Task: estimate the mBJ result for ordered Ge1.5Si1.5N4 [Pm].
Answer: CBM effective mass 0.39 m0